DFT results

When LuZn$_{3}$PAs$_{2}$ in P$\bar{6}$m2 (+1% uniaxial strain parallel to [0001]) is calculated with LDA, the hole mass (harmonic mean over directions) is 0.134 m_e, the energy relative to the unstrained cell is 1.192 meV/atom and the uniaxial stress, positive in tension is 1.686 GPa.

When NaBiHf$_{2}$O$_{6}$ in P4mm is calculated with PBE (remark: doubtful), the hole mass (harmonic mean over directions) is 1.914 m_e.

We ran r2SCAN on GeSi$_{9}$ in Cm (at 3 gigapascals) and found that its hole mass (harmonic mean over directions) is 0.215 m_e.

When BaTiO3 in Amm2 (+1.5% biaxial strain in the (010) plane, other dimensions held) is calculated with GLLB-SC (remark: doubtful), the hole mass (harmonic mean over directions) is 1.372 m_e.